First-principles data

- Ir₂SbAsS₂ (space group P2₁), +6.75% shear strain between [100] and [010]: r2SCAN meta-GGA electron effective mass 0.44 m_e
- Nb₃Cr (space group P6₃/mmc): optB88-vdW (remark: doubtful: it includes the strain energy of another functional's geometry) formation enthalpy 0.2 eV per atom
- TiBi₂FeO₆ (space group R3): DFT (PBEsol) a 5.612 angstrom, length of lattice vector c 13.57 angstrom, density 8.313 g cm⁻³, mean nearest-neighbour distance 2.034 angstrom
- Te₃As₄ (space group R3̄m), +2.4% biaxial strain in the (0001) plane: r2SCAN+D4 (remark: doubtful: the average over energy may be far from the value at the Fermi level itself, and can even change the other way) density of electronic states g(E) within roughly 0.2 eV on either side of the Fermi level 0.087 states/eV per atom
- NaCl-type InAs, at 1 GPa: r2SCAN meta-GGA bulk modulus B0 77 GPa; vs lab value: InAs (rock-salt, Fm-3m): bulk modulus 40.6 GPa (high-pressure phase, extrapolated to zero pressure, EDXD)
- Pt₃Al₄ (space group R3̄m): SevenNet-l3i5 (machine-learned potential) formation enthalpy -1.0 eV per atom
- Pb4Fe3O8Br (space group P4/mmm), at 3 GPa: AM05 magnetization M 0.7 μ_B/atom
- Ba₃SiS₄O (space group R3m), at 1 GPa: DFT (PBEsol) volume 27 Å³/atom
- FePd₅Sb (space group P4/mmm), -1.5% uniaxial strain along [110]: HSE06 hybrid DFT density of electronic states g(E) within roughly 0.4 eV on either side of the Fermi level 0.204 states/eV per atom, largest local magnetic moment (spin contribution) 3.933 μB
- Au₆GeSO₈ (space group I4₁/amd): MACE-MPA-0 (machine-learned potential) min. optical phonon freq. at Γ (imag. as negative) -70.54 cm-1
- Ga₄Al₂P₃As₃ (space group Pm), +3.6% uniaxial strain along [100], other dimensions held: HSE06@PBE calculated minimum direct energy gap 1.723 eV
- Fr₂ZrH₆ (space group P3̄m1): DFT (PBEsol) hole effective mass (harmonic mean over directions) 0.546 m_e, Hill shear modulus 8.86 GPa, isotropic Young's modulus in the Voigt–Reuss–Hill (VRH) scheme 22.00 GPa, second-order elastic constant C11 30.17 GPa, second-order elastic constant C12 10.70 GPa